First-principles data

At the r²SCAN level, cubic Ca6GeO8 (Fm-3m, no. 225) shows a mean on-site force constant Φii of Ca of 156 N/m, a mean on-site force constant Φii of Ge of 321 N/m and a mean on-site force constant Φii of O of 153 N/m.